DFT results

[PET-OMAD-S (machine-learned potential)] Cu-Zr-Bi compound Cu2ZrBi2 [#164]: shear modulus (Hill average) = 17.88 GPa, Young's modulus (Hill average) = 46.91 GPa, elastic constant C11 = 112.8 GPa, elastic constant C12 = 46.61 GPa, elastic constant C13 = 19.40 GPa, elastic constant C33 = 39.92 GPa
[SevenNet-l3i5 (machine-learned potential)] NiO [P42/mmc], +2% uniaxial strain along [100], other dimensions held: energy relative to the unstrained cell = 1.905 meV/atom, uniaxial stress, positive in tension = 2.769 GPa
[HSE06@PBE] Bi3SbTe6, sheet: electron affinity = 4.25 eV
[GGA-PBE] lithium gold sulfide LiAuS2 [#2], P-1 site ordering, fraction of unlike pairs = 64%: energy relative to the C2/c order = -3.294 meV/atom